When extra O atom at an interstitial site near the amorphous Al2O3/amorphous InGaZn4O7 interface (5.4 Å deep in the amorphous Al2O3 measured from interface #2, number of bonds: 1 to O for charge +2 e, 4 to Al for charge -2 e) is calculated with DFT-HSE06 (remark: one site in one model; a metastable level; the glass itself may hold the carrier; this method missed its lab check), the defect level (+2/+1) above EV of a-InGaZn4O7 is 0.92 eV, the (+2/+1) charge transition level below the CBM of amorphous InGaZn4O7 is 1.55 eV, the defect level (+2/+1) above EV of a-Al2O3 is 0.72 eV and the (+2/+1) charge transition level below the CBM of amorphous Al2O3 is 4.72 eV.
We ran a collision-limit estimate on ωB97M-V//PBE0-D3(BJ) on the gas-phase reaction Ti(C5Me5)Cl3 → Ti(C5Me5)Cl2 + Cl (remark: not checked against measurements) and found that its log10 of the upper-bound first-order rate constant (s⁻¹) in the high-pressure limit at 200 °C is -21.4, its log10 of the upper-bound first-order rate constant (s⁻¹) in the high-pressure limit at 300 °C is -14.7 and its log10 of the upper-bound first-order rate constant (s⁻¹) in the high-pressure limit at 400 °C is -10.0.
We ran DFT-r2SCAN on polar o-ZrO2 co-doped on the cation sublattice with Y (6.25%) and Ta (6.25%) (coherent with the (001) plane of the polar phase at 0% biaxial strain, in its own most stable orientation, one SQS supercell (Zr28Y2Ta2O64)) (remark: not checked against measurements) and found that its shortest axis of the pseudocubic unit cell is 5.080 Å, its pseudocubic lattice parameter bpc, with apc ≤ bpc ≤ cpc is 5.106 Å and its maximum pseudocubic lattice parameter is 5.290 Å.
We ran scalar-relativistic r2SCAN on a free pair of neutral calcium and rhodium atoms (lowest state found, E_int/Vnn, with Vnn the nuclear repulsion energy) (remark: not checked against measurements) and found that its screening function at an interatomic distance of 2 Å is -0.000352.
We ran r2SCAN+rVV10//rev-vdW-DF2 on the splitting of adsorbed H2 into 2 adsorbed hydrogen atoms on the molybdenum (110) surface carrying 1.1 C6H6 species per square nanometer (surface cell area 1.75 nm²) (remark: the same calculation in rev-vdW-DF2 missed its lab check on clean surfaces' barriers) and found that its activation energy from the adsorbed reactant is 0.07 eV, its Ea of the reverse step, with the products adsorbed apart as the reference is 1.25 eV and its ETS relative to the gas-phase reactant is -0.41 eV.
When N_O in amorphous In-Ga-Zn-O (In:Ga:Zn = 3:2:1) (site-averaged, EF at the CBM, relative to ½N2 and ½O2) is calculated with DD-PBE0 (remark: a learned potential made the glass; not checked against measurements, and a related check on crystals missed), the energy of formation for charge state +1 is 5.90 eV and the energy of formation for charge state -1 is 3.43 eV.
When a Zn atom (bonded to 4 O at 1.91 to 2.08 Å) in a-InGaZnO (In:Ga:Zn = 1:1:2) (no defects, quench #4) is calculated with HSE06 on r2SCAN geometries (remark: such values missed their lab check; a learned potential made the glass; the sign means little, as η is near 1), the ⁶⁷Zn C_Q is -25.7 MHz.
When the reaction of [TaO(OH)3(H2O)2] with C4H7NO4 in water to give [Ta(C4H5NO4)(OH)3] and 3 H2O (ligand, in any protonation state: L-aspartate) is calculated with PBE0-D3(BJ)/SMD//B3LYP-D4 with 12 explicit outer waters (remark: not checked against measurements, and ωB97M-V/SMD's mean absolute error on binding constants is 1.8 log units), the log K at 25 °C is 5.1.
We ran HSE06-D3//r2SCAN+rVV10 on tBuCOOH adsorbed on α-cristobalite SiO2(101) with 4.9 single silanols per nm² (intact molecule, surface coverage 0.61 nm^-2) (remark: the same calculation in r2SCAN+rVV10 missed its lab check) and found that its adsorption energy (negative if bound) is -1.08 eV.
When the reaction CH3* + H* → CH4(g) (recombinative desorption) at the two atoms of the upper terrace's last dimer (Ge-CH3 and Ge-H) on otherwise clean silicon (001) surface with (2×1) terraces separated by rebonded SB steps (4.73 nm² surface cell) is calculated with rev-vdW-DF2//r2SCAN+rVV10 (remark: not checked against measurements; a structure isn't fully relaxed; other bonds change too; the steps were kept buckled, though a level form with spins is lower in some methods; the surface rearranged as it relaxed), the energy change of reaction, final state = separated products is 0.60 eV, the ΔEr to the adsorbed product state, prior to desorption is 0.45 eV and the product desorption energy is 0.15 eV.
When [Bi(H2O)8]3+ + C2H7NO = [Bi(C2H8NO)(OH)(H2O)5]3+ + 2 H2O (aqueous) (ligand, in any protonation state: ethanolamine) is calculated with ωB97M-V/SMD//B3LYP-D4 with no outer waters (remark: this method missed its lab check; the method's mean absolute error on like measurements is 8.1 log units), the base-10 logarithm of the binding constant K at 25 °C is 6.6 and the standard Gibbs free energy of reaction at 25 °C is -37.8 kJ/mol.
We ran DFT-HSE06 on Li at the Zn position in IGZO (P2/m) (Ga and Zn ordered in rows, charge +1, spin 1, about C1 symmetry, nucleus: O with 1 Ga at 1.91 Å, 1 Li at 1.97 Å and 1 Zn at 2.03 Å, with the most spin, mean of 2 alike) and found that its p-orbital spin population in the atom's PAW sphere is 0.664 electrons.
We ran DFT-HSE06 on the vacancy–O complex (Va_N–O_N) in beta-silicon nitride (charge -1, spin 1/2, on the N site with 3 Si at a mean 1.73 Å and the N site with 3 Si at a mean 1.74 Å, about Cs symmetry, nucleus: O with 2 Si at 1.64 to 1.65 Å, part of the defect, 2.77 Å from the atom with the most spin) and found that its isotropic hyperfine parameter a for ¹⁷O is -23.2 MHz, its anisotropic ¹⁷O hyperfine coupling constant b (A∥ = a + 2b) is -2.05 MHz, its ¹⁷O quadrupole coupling constant is -5.42 MHz, its EFG asymmetry parameter η is 0.42, its net unpaired spin inside the atomic Voronoi polyhedron is 0.028 electrons and its Ns↑ − Ns↓ in the atom's PAW sphere is 0.002 electrons.
When an O atom (neighbours Ga at 1.92 Å (which has 5 O), Ga at 1.96 Å (3 O), Ga at 2.03 Å (5 O), Ga at 2.10 Å (5 O); 3.53 Å from the defect) at an O vacancy (charge 0; the missing O was bonded to 3 Ga; nearest metals Ga at 1.2 Å, Ga at 1.9 Å, Ga at 2.5 Å, Ga at 3.3 Å and Ga at 3.4 Å) in amorphous Ga2O3 is calculated with LAK ΔSCF on r2SCAN geometries (remark: not checked against measurements; a learned potential made the glass; includes a lasting rearrangement of the glass), the O 1s BE shift vs. mean O BE of the defect-free film is -0.04 eV.
We ran DFT-r2SCAN on a Ga atom (bonded to 4 O; to 5 O without the defect; 2.19 Å from the defect) at an O vacancy (charge 0; the missing O was bonded to 2 In and 2 Ga; nearest metals Ga at 1.8 Å, In at 1.8 Å, Ga at 2.2 Å, In at 2.8 Å and Ga at 3.5 Å) in amorphous In-Ga oxide (In:Ga = 1:2) (remark: such values missed their lab check; a learned potential made the glass; includes a lasting rearrangement of the glass; the sign means little, as η is near 1) and found that its ⁷¹Ga NMR quadrupolar coupling parameter C_Q is 14.2 MHz and its EFG asymmetry parameter η is 0.93.
When Te at the P position in indium(III) phosphide (defect charge +1, carrier-phonon scattering not included) is calculated with HSE06 (partly with r2SCAN force constants) + T-matrix and Boltzmann transport (remark: the same calculation in r2SCAN missed its lab check on dopants that give free carriers; the defect's scattering is probably a little low), the defect concentration giving ΔκL/κL,0 = −10% at 300 K is 1.6e+18 cm^-3 and the defect concentration giving ΔκL/κL,0 = −50% at 300 K is 4.4e+19 cm^-3.